First-principles data

| Compound | Space group | Functional | Remark | B/G | Speed of sound (longitudinal) [km/s] | Shear-wave speed cs [km/s] | Debye sound velocity vD [km/s] | θD [K] | Glass limit of κ_lat [W/m-K] | measured |
|---|---|---|---|---|---|---|---|---|---|---|
| Ba10Ge7O3 | P-6m2 | r²SCAN | metallic, and in good metals electrons carry most of the heat | 1.69 | 3.67 | 2.11 | 2.34 | 222 | 0.45 | - |
| La3Zn2Si4 | C2/m | r²SCAN | metallic, and in good metals electrons carry most of the heat | 1.31 | 5.61 | 3.45 | 3.81 | 405 | 0.89 | - |
| MgIrBi | F-43m | r²SCAN | metallic, and in good metals electrons carry most of the heat | 2.93 | 3.55 | 1.72 | 1.93 | 206 | 0.50 | - |
| Mg-Ni-Pt compound Mg6NiPt5 | Cmmm | r²SCAN | metallic, and in good metals electrons carry most of the heat | 2.08 | 4.46 | 2.41 | 2.69 | 323 | 0.84 | - |
| aluminate sodalite Cd4Al6O12S | - | r²SCAN | - | 3.13 | 6.21 | 2.94 | 3.31 | 399 | 1.1 | - |
| Zr-Ir-Ga compound Zr4Ir7Ga6 | Im-3m | r²SCAN | metallic, and in good metals electrons carry most of the heat | 2.04 | 5.12 | 2.79 | 3.11 | 366 | 0.93 | - |
| Nb-Mo compound NbMo4 | C2/m | r²SCAN | metallic, and in good metals electrons carry most of the heat | 2.26 | 6.38 | 3.37 | 3.76 | 444 | 1.1 | Nb0.2Mo0.8 (alloy, bcc, Im-3m): Debye temperature = 461 K (calorimetric) |
| Sc-Ag-Zn compound ScAg3Zn2 | P6_3/mmc | r²SCAN | metallic, and in good metals electrons carry most of the heat | 3.15 | 4.07 | 1.92 | 2.16 | 250 | 0.66 | - |
| Ti17O24N6 | C2 | r²SCAN+U | - | 2.23 | 8.56 | 4.54 | 5.07 | 666 | 1.9 | - |
| Sc-Zr-Ni-Ir compound ScZrNiIr | F-43m | r²SCAN | metallic, and in good metals electrons carry most of the heat | 3.26 | 4.82 | 2.25 | 2.53 | 295 | 0.79 | - |
| BaMg5Si2 (barium magnesium silicide) | Immm | r²SCAN | metallic, and in good metals electrons carry most of the heat | 1.23 | 5.91 | 3.70 | 4.07 | 421 | 0.89 | - |
| Mg-Rh-Sn compound Mg4RhSn2 | Cmmm | r²SCAN | metallic, and in good metals electrons carry most of the heat | 1.75 | 4.87 | 2.77 | 3.08 | 333 | 0.76 | - |
| GaVO3 | Pnma | r²SCAN+U | - | 2.16 | 7.59 | 4.06 | 4.54 | 628 | 1.9 | - |
| Y-Pd-Ga compound YPd4Ga8 | I4/mmm | r²SCAN | metallic, and in good metals electrons carry most of the heat | 2.45 | 4.68 | 2.41 | 2.69 | 317 | 0.82 | - |
| Cu9Ag | P4/mmm | r²SCAN | metallic, and in good metals electrons carry most of the heat | 2.99 | 4.87 | 2.34 | 2.64 | 342 | 1.0 | - |
| PdAu2Zn3 | P4/mmm | r²SCAN | metallic, and in good metals electrons carry most of the heat | 5.36 | 3.72 | 1.44 | 1.63 | 196 | 0.60 | - |
| La2Nb2O5S2 | I4/mmm | r²SCAN | metallic, and in good metals electrons carry most of the heat | 2.39 | 6.18 | 3.20 | 3.59 | 414 | 1.1 | - |
| AsP5 | Cm | r²SCAN+rVV10 | - | 1.26 | 4.65 | 2.89 | 3.19 | 345 | 0.77 | - |
| NdB3O6 | C2/c | r²SCAN | - | 2.31 | 6.93 | 3.63 | 4.06 | 559 | 1.7 | - |
| TaVGeC | P63mc | r²SCAN | metallic, and in good metals electrons carry most of the heat | 1.92 | 5.88 | 3.26 | 3.63 | 460 | 1.2 | - |
| Ti-W compound TiW7 | R-3m | r²SCAN | metallic, and in good metals electrons carry most of the heat | 2.11 | 5.21 | 2.81 | 3.13 | 371 | 0.95 | - |
| Sc-Hf compound ScHf3 | P6_3/mmc | r²SCAN | metallic, and in good metals electrons carry most of the heat | 1.57 | 4.07 | 2.39 | 2.65 | 279 | 0.62 | - |
| MgIr4B4 (magnesium iridium boride) | P4_2/n | r²SCAN | metallic, and in good metals electrons carry most of the heat | 3.57 | 5.07 | 2.29 | 2.58 | 331 | 0.99 | - |
| EuPdIn4 | Cmcm | r²SCAN | metallic, and in good metals electrons carry most of the heat | 2.11 | 3.46 | 1.86 | 2.08 | 215 | 0.48 | - |